Calculated properties

Within optB86b-vdW, Cu2CdI4 (C2/m) is found to have a net magnetization of 0.00 Bohr magnetons per atom.

Within r2SCAN+rVV10, the potassium yttrium sulfide KYS₂ (R3̄m) is found to have a net magnetization of 0.00 Bohr magnetons per atom.